Calculated properties

bare Ru(0001), C atom (in C2H6N; bonded to 3 H and N; one of 2 alike) of reacted W(NtBu)2(NMe2)2 (split into C10H24N3W (on Ru) and C2H6N (on Ru)), coverage 0.63 per nm² by PBEsol ΔSCF on r2SCAN+rVV10 geometries (remark: its lab check passed, but had no case like this; other products may be lower) → C 1s XPS peak position on a Fermi-referenced binding-energy scale calibrated with one measured line 284.98 eV
unsupported (-201) thin film of β-phase (C2/m) Ga2O3 with a thickness of 6 cation layers, Miller indices referred to a 12.2 × 3.0 × 5.8 Å cell, under -2% biaxial strain, clean surfaces by r2SCAN+rVV10 (remark: the same calculation in HSE06 missed its lab check; the k-mesh can miss a band edge) → mean bulk-based ionization potential (IP) of the top and bottom surfaces 8.38 eV
short-circuited ZrB2(0001)/AlN(0001)/ZrB2(0001) capacitor with a wurtzite film and B-terminated electrodes, monodomain ferroelectric 8 cation layers thick, AlB2-type ZrB2 constrained to its in-plane lattice, abrupt interfaces by r2SCAN+rVV10 (remark: not checked against measurements) → electrode ε_2 (lower principal value, matched to film, tensile +) -2.0 %, higher principal misfit strain in the electrode fitted to the film (+ tensile, − compressive) -2.0 %
gas-phase reaction TaMe5 + NH3 → TaMe4(NH2) + CH4 by r2SCAN-D4//PBE0-D3(BJ) (remark: not checked against measurements; the barrier from the reactants' complex may be much higher) → one-step enthalpic barrier at 298 K, measured from the isolated reactants 26.9 kJ mol⁻¹
amorphous phosphosilicate with a 1:8 phosphorus-to-silicon atom ratio (represented by Si32P4O74), reaction Si-O + HBr → Si-Br + H-O of one molecule with one Si-O bond, at a typical Si–O–Si linkage of 148°, breaking bond 1.62 Å, target Si bonded to 4 O, leaving O to 2 Si by r2SCAN+rVV10 (remark: the glass is a bond-switching model; rough, as the saddle's unstable mode wasn't resolved) → transition-state ΔZPE with respect to the free molecule and the bare glass 0.09 eV
Ta2PdSe6 (C2/m), r2SCAN structure, axes b < c < a by LAK (remark: without dispersion, so weakly bound layers or chains may lie too far apart) → resistivity-mean free path product ρλ in the constant-λ approximation (from the orientationally averaged conductivity) 100 ×10⁻¹⁶ Ω m²
clean (10-10) facet of wurtzite-structure ZnO, reaction Zn* + GaCl3(g) → [1 Ga in Zn's place, with 1 Cl adsorbed]* + ZnCl2(g) at a top Zn atom (originally bonded to 3 O), surface unit cell of 1.34 nm² by r2SCAN+rVV10 (remark: not checked against measurements) → ΔE_conv -1.34 eV
gas-phase DEA reaction IrO2I2 + e⁻ → IrOI2⁻ + O by CCSD(T)//ωB97X-D3(BJ) (remark: not checked against measurements; a large triples correction) → 0 K thermochemical threshold energy 0.63 eV
bixbyite indium oxide (Ia-3), B at an interstitial site, at the lowest point of the migration energy curve by r2SCAN (remark: a rival form or path lies close; not checked against measurements) → trace of the relaxation volume tensor for q = +3, E_F at the VBM 15.9 Å³, relaxation volume for q = +3, E_F at the CBM 32.2 Å³
gaseous B(NH2)2, name: diamidoboron by ωB97X-D3(BJ) → B–N distance (center to ligand) 1.405 Å, θ_N-B-N 127 degrees
clean Co(0001), surface Co atom (bonded to 9 Co, and to N of the adsorbate; 0.1 Å above the adsorbate-free surface's top heavy atom) beside intact adsorbed aniline, adsorbed at a surface density of 1.19 × 10¹⁴ per cm² by r2SCAN+rVV10 → minimum bond distance r_min(Co–Co) 2.43 Å, maximum bond distance r_max(Co–Co) 2.55 Å, d(Co–N_ads) 2.14 Å
InGaZnO4 with an amorphous structure, metal with a share of the trapped electrons at an O vacancy (charge 0) by HSE06 on r2SCAN geometries (remark: such values missed their lab check, which had only other elements; a learned potential made the glass; some sites may ionize in a larger cell; some sites include a lasting rearrangement of the glass) → 8-site mean of the magnitude of C_Q = eQV_zz/h for In-115 bound to 5 O 219 MHz
decomposition of adsorbed CH3N(C)CH to adsorbed CH3NC and adsorbed CH on the W(110) surface by optB88-vdW//rev-vdW-DF2 (remark: not checked against measurements) → ΔE_r (each adsorbed species calculated separately) -1.38 eV
Ga3Ni5 (Cmmm), (010)-oriented top face, current direction [001], single-crystalline, specularity p = 0, a axis shorter than b by r2SCAN + a Boltzmann size-effect model (remark: not checked against measurements; its bulk resistivity comes from a calculation that missed its lab check) → square-wire resistivity at 295 K and 5 nm linewidth 34.2 μΩ-cm, square-wire resistivity at 295 K and 10 nm linewidth 23.8 μΩ-cm, square-wire resistivity at 295 K and 20 nm linewidth 18.3 μΩ-cm
low quartz (silica), Ga–P complex (Ga_Si–P_Si), charge -1, spin 1/2, about C1 symmetry, nucleus: O with 1 P at 1.54 Å and 1 Ga at 1.83 Å, 1.54 Å from the atom with the most spin by DD-PBE0 on HSE06 geometries (remark: this charge is never the stable one) → ¹⁷O isotropic hyperfine coupling constant -15.6 MHz, anisotropic ¹⁷O hyperfine coupling constant b (A∥ = a + 2b) -6.36 MHz, ¹⁷O NQCC -7.29 MHz, spin density integrated over the atom's Voronoi cell 0.034 electrons
missing silicon atom near the interface of pseudomorphic Si0.5Ge0.5 on Si(001), depth 2.0 Å in Si (interface 1), site coordinated by 4 Si by HSE06 (remark: one site in one model; this method missed its lab check) → a_iso (29Si, atom with the most spin, q = +1) -292.8 MHz
elementary step H2* → 2H* on Mo(110) in the presence of 2.7 N(CH3)2* per nm², 1.12 nm² surface supercell by optB88-vdW//rev-vdW-DF2 (remark: the same calculation in rev-vdW-DF2 missed its lab check on clean surfaces' barriers; an adsorbed state may be short-lived; the top lies below the separated reactants or products) → activation energy (E_a) relative to the adsorbed reactant state -0.01 eV
silicon-I, Mn on a lattice site, charge +1, spin 1, about Td symmetry, nucleus: Si with 4 Si at 2.36 Å, 5.95 Å from the atom with the most spin, mean of 12 alike by DD-PBE0 on HSE06 geometries (remark: may be spin-contaminated; the isotropic part lacks core polarization) → isotropic HFCC of ²⁹Si 1.81 MHz, anisotropic HF interaction constant b for ²⁹Si (defined by A∥ = a + 2b) 1.29 MHz
decomposition of adsorbed Ir(CH2CHCH2)3 to adsorbed Ir(CH2CHCH2)2 and adsorbed CH2CHCH2 on the Ir(211) surface by rev-vdW-DF2 (remark: this method puts whole depositions too far uphill) → ΔE_r (each adsorbed species calculated separately) -1.44 eV
the gas-phase reaction SnCl2 + HF → SnFCl + HCl by transition-state theory on PBE0-D3(BJ) (remark: not checked against measurements; the saddle lies below the separated products; the reactants first form a complex; the barrier from the reactants' complex may be much higher) → log10 of the rate per molecule in s⁻¹ at a co-reactant partial pressure of 100 Pa and 200 °C 3.7, log10 of the rate per molecule in s⁻¹ at a co-reactant partial pressure of 100 Pa and 300 °C 3.6, log10 of the rate per molecule in s⁻¹ at a co-reactant partial pressure of 100 Pa and 400 °C 3.5
a-In–Ga–Zn–O with cation ratio In:Ga:Zn = 2:1:1, O atom (bonded to 1 In, 1 Ga and 1 Zn; to 1 In, 2 Ga and 1 Zn without the defect; 2.80 Å from the defect) at interstitial H (charge -1; as H on metal; nearest metals Ga at 1.9 Å, In at 2.0 Å, Zn at 2.5 Å, In at 3.0 Å and In at 3.1 Å) by LAK on r2SCAN geometries (remark: such values missed their lab check; a learned potential made the glass; usually not the lowest form at this charge) → ¹⁷O NMR quadrupolar coupling parameter C_Q 3.82 MHz
aqueous equilibrium [MnCl3(H2O)2]⁻ ⇌ [MnCl3(OH)]²⁻ + H2O + H⁺ by ωB97M-V/SMD//B3LYP-D4 with 12 explicit outer waters (remark: this method missed its lab check; the method's mean absolute error on like measurements is 1.6 log units) → pK_a at 25 °C 11.1, standard-state reaction Gibbs free energy (25 °C) 63.1 kJ mol⁻¹
aqueous-phase reaction in which the HO2⁻ anion oxidizes the Si-H bond of a SiH(SiH3)2-H cluster used to model silicon, 1 further explicit water, etchant at 1 mol/L, multistep oxidation by r2SCAN-D4/SMD//B3LYP-D4 (remark: this method missed its lab check; with so few waters the separated reactants lie too high, so the etchant seems too reactive) → ΔG‡ at 25 °C (maximum rise in G from the reactants or any prior minimum) 24.2 kJ mol⁻¹, log10 of the Eyring rate constant per bond (s⁻¹) at 25 °C and 1 M etchant 8.6
amorphous InGaO_x (In/Ga = 1/5), O atom (bonded to 1 In and 3 Ga; 3.40 Å from the defect) at interstitial H (charge -1; as H on metal; nearest metals Ga at 1.7 Å, In at 2.0 Å, Ga at 3.1 Å, Ga at 3.2 Å and Ga at 3.2 Å) by HSE06 on r2SCAN geometries (remark: such values missed their lab check; a learned potential made the glass; usually not the lowest form at this charge; includes a lasting rearrangement of the glass) → ¹⁷O NMR quadrupolar coupling parameter C_Q -2.13 MHz
4H-silicon carbide (P63mc), B at an interstitial site, global-minimum configuration found for each charge state by r2SCAN (remark: not checked against measurements) → trace of the relaxation volume tensor for q = +3, E_F at the VBM 2.0 Å³, relaxation volume for q = +3, E_F at the CBM 3.1 Å³, dE_f/dε_∥ ((001) biaxial strain, tension positive, charge state +3, E_F = E_VBM) -161 meV/%, strain sensitivity of the charged-state formation energy at the VBM, q = +3, uniaxial tensile stress along [100], signed per unit tensile strain -64 meV/%
boron nitride (F-43m), As at an interstitial site, defect charge -1, concentration 1e20 cm⁻³, carrier-phonon scattering not included by PBEsol (partly with r2SCAN force constants) + T-matrix and Boltzmann transport (remark: the same calculation in r2SCAN missed its lab check on dopants that give free carriers; the defect's scattering is probably a little low; from a small supercell, whose images affect the defect strongly) → mode-averaged phonon-defect scattering rate at 3 THz with only the interatomic force constants (IFCs) perturbed 0.44 ns⁻¹, mode-averaged phonon-defect scattering rate at 4 THz with only the interatomic force constants (IFCs) perturbed 1.6 ns⁻¹, mode-averaged phonon-defect scattering rate at 6 THz with only the interatomic force constants (IFCs) perturbed 18 ns⁻¹, mode-averaged phonon-defect scattering rate at 8 THz with only the interatomic force constants (IFCs) perturbed 190 ns⁻¹, mode-averaged phonon-defect scattering rate at 12 THz with only the interatomic force constants (IFCs) perturbed 200 ns⁻¹, mode-averaged phonon-defect scattering rate at 16 THz with only the interatomic force constants (IFCs) perturbed 160 ns⁻¹
TiF4 adsorbed on bare RuAl(110), coverage 1.00 per nm², intact by rev-vdW-DF2 (remark: the same calculation in r2SCAN+rVV10 missed its lab check) → E_ads (negative for stable adsorption) -1.33 eV
adsorbed CH3I on Ni(111) by rev-vdW-DF2 → ZPE change on adsorption 0 eV, total net Bader charge summed over the adsorbate atoms 0.14 e, adsorption-induced work function shift Δφ for a surface area of 0.85 nm² per adsorbate -1.09 eV, highest unscaled harmonic adsorbate frequency ω_max 3103 cm-1
the gas-phase reaction Ti(C5Me5)(OMe)3 + NH3 → Ti(C5Me5)(NH2)(OMe)2 + MeOH by PBE0-D3(BJ) → magnitude of the imaginary frequency at the transition state 671 cm-1, breaking N-H bond length in the transition state 1.344 Å, breaking Ti-O bond length in the transition state 2.207 Å, O···H separation in the TS structure for the nascent bond 1.131 Å, Ti···N separation in the TS structure for the nascent bond 2.123 Å
gas-phase dipolar dissociation e⁻ + Ir(SiH3)(CO)2 → Ir(SiH3)(CO)⁻ + CO⁺ + e⁻ by ωB97M-V//ωB97X-D3(BJ) (remark: not checked against measurements; includes a large, rough spin-orbit shift) → 0 K thermochemical threshold energy 13.98 eV
diamond-cubic germanium (Fd-3m), Pt on a lattice site, electrically neutral by HSE06 (partly with r2SCAN force constants) + T-matrix and Boltzmann transport (remark: the same calculation in r2SCAN missed its lab check; rough, as its electronic state depends on the k-points; rough, as an atom is too loosely held to be harmonic; the force constants are rough) → κ_L at 300 K with 1 × 10¹⁷ defects/cm³ 64.0 W m-1 K-1, lattice thermal conductivity at 300 K for a defect concentration of 1 × 10¹⁸ cm⁻³ 56.9 W m-1 K-1, phonon contribution to the thermal conductivity at 300 K with 1 × 10¹⁹ defects per cm³ 39.9 W m-1 K-1, lattice thermal conductivity κ_L (300 K, 1e20 defects/cm³) 15.8 W m-1 K-1, κ_lat(300 K) at a defect concentration of 1×10²¹ cm⁻³ 3.16 W m-1 K-1
AlN(0001) with 75% of the top-layer Al atoms terminated by OH and 25% by H2O, etch step *Al + *OH + HF(g) + NH3(g) → *Al-F + H2O(g) + NH3(g) (HF turning OH into H2O, with NH3 as the proton's relay), 1.00 nm² supercell by r2SCAN+rVV10 (remark: one edge is a state of the slab's back; the polar slab has an unscreened field; the surface is metastable, as it has a lower form) → vacuum-referenced highest occupied eigenvalue of the slab prior to the step -6.93 eV, vacuum-referenced lowest unoccupied eigenvalue of the slab prior to the step -3.46 eV